[PBEsol] monoclinic SrZrSbAsO₈ [Cm]: mean electron effective mass = 0.59 m_e
[rev-vdW-DF2] trigonal Zn₂Al₂S₂Se₃ [P-3m1]: calculated smallest direct gap = 0.784 eV
[HSE06] monoclinic Au₄Ag₂Li₃ [C2/m]: calculated band gap = 0.00 eV
[rVV10] burnt lime, biaxially strained by -3.6% in the (110) plane: hole mass (harmonic mean over directions) = 0.849 m_e, energy relative to the unstrained cell = 29.08 meV/atom, mean in-plane stress, positive in tension = -9.660 GPa
[LDA] tetragonal Zr₂W₃TiC₆ [P4mm]: density of states within about 0.4 eV of the Fermi level = 0.384 states/eV per atom
[r²SCAN] tetragonal Gd₂MoO₆ [I-42m], 4 GPa: net magnetic moment = 1.56 μB/atom
[PET-OMat-S (machine-learned potential)] tetragonal ordered Ba₀.₇₅Ca₀.₂₅S [P4/mmm], with the lattice vectors of Ba₃CaSe₄: shear modulus (Hill average) = 19.71 GPa, Young's modulus (Hill average) = 46.92 GPa, elastic constant C11 = 52.65 GPa, elastic constant C12 = 12.10 GPa, elastic constant C13 = 12.55 GPa, elastic constant C33 = 47.44 GPa
[HSE06] orthorhombic MgAg₂TeSe₄ [Imma], biaxially strained by +1% in the (010) plane: density of states within about 0.4 eV of the Fermi level = 0.147 states/eV per atom
[PBEsol] tetragonal K₂SF₂Cl₄ [I4/mmm], with the lattice vectors of K₂SeF₂Cl₄: calculated band gap = 1.99 eV
[r2SCAN+SOC] monoclinic CaPb₃Ge₂O₈ [C2], +1% [010] uniaxial strain, lateral dimensions fixed: mean electron effective mass = 1.25 m_e
[r²SCAN] Zr2Hf2S7Se [Cm], at 4 GPa: lattice constant a = 12.41 Å, lattice constant b = 7.258 Å, lattice constant c = 7.153 Å, density = 5.291 g/cm³, mean distance to the nearest neighbour = 2.533 Å
[HISS] tetragonal Ta₂CrCo [P4/mmm]: calculated band gap = 0.00 eV
[PBEsol] monoclinic yttrium disilicide [C2/m]: transverse speed of sound in a polycrystal = 3.764 km/s, elastic Debye temperature = 464.2 K
[LDA] tetragonal NiTeO [P4/nmm]: density of states within about 0.4 eV of the Fermi level = 0.745 states/eV per atom
[HSE06+D3] trigonal In₄Ga₂Se₅S [P3m1], 8 GPa: calculated band gap = 1.38 eV
[LDA] tetragonal Zn₂SnSiP₄ [I-4]: formation energy = -0.22 eV/atom
[MACE-MPA-0 (machine-learned potential)] Hf2PdNi3Al2 [P3m1]: formation energy = -0.68 eV/atom
[SevenNet-l3i5 (machine-learned potential)] monoclinic ordered Sn₀.₂Ge₀.₈O [C2/m] (remark: doubtful: it relaxed to a cell whose proportions differ from the given one's by over 8%; without LO-TO splitting): highest zone-center phonon frequency = 611 cm-1
[SevenNet-l3i5 (machine-learned potential)] orthorhombic Ti₂Co₃NiSi₄ [C222]: lowest optical phonon at the zone centre (negative if imaginary) = 41.36 cm⁻¹
[HISS] tetragonal HfZrCo₂Pt₂Zn₂ [P-4m2]: net magnetic moment = 0.25 μB/atom
[HSE06+BSE] rhombohedral Y₂Al₃BN₆ [R3]: refractive index at 589 nm with excitons = 2.500
[MS-B86bl] trigonal InAl₃SbAs₃ [P3m1]: hole mass (harmonic mean over directions) = 0.227 m_e
[N12] tetragonal WNi₈ [I4/mmm], -2.4% [100] uniaxial strain: volume = 10.8 Å³/atom
[PBEsol] monoclinic Sc₈Au₆InSn [C2/m]: formation energy = -0.76 eV/atom
[LDA] rhombohedral InCoS₂ [R-3m], with the lattice vectors of AuCoS₂: calculated band gap = 0.00 eV
[PBEsol] tetragonal Gd₄BiSbO₄ [P4/mmm]: transverse speed of sound in a polycrystal = 2.059 km/s, elastic Debye temperature = 252.2 K
[PBEsol] tetragonal FePt₆Ni [P4/mmm], biaxially strained by -2% in the (001) plane: net magnetic moment = 0.59 μB/atom
[r²SCAN] high-temperature barium metasilicate, biaxially strained by -1.2% in the (100) plane: longest distance from Si to its first shell of neighbours = 1.669 Å, strain normal to the (100) plane = 0.752 %
[rVV10] triclinic C₁₀HgMn₂O₁₀ [P-1], biaxially strained by +1.5% in the (010) plane: lowest optical phonon at the zone centre (negative if imaginary) = 44.78 cm⁻¹
[PBEsol] orthorhombic Hf₃GeO [Cmcm], +2.4% [100] uniaxial strain: volume = 16.0 Å³/atom
[r²SCAN] tetragonal Re₃Pt₁₂Cu [P4/mmm]: density of states within about 0.4 eV of the Fermi level = 1.103 states/eV per atom
[HSEsol] tetragonal LiNbIrAl [P-42m], biaxially strained by -1.6% in the (100) plane: density of states within about 0.4 eV of the Fermi level = 0.103 states/eV per atom, energy relative to the unstrained cell = 6.679 meV/atom, mean in-plane stress, positive in tension = -4.694 GPa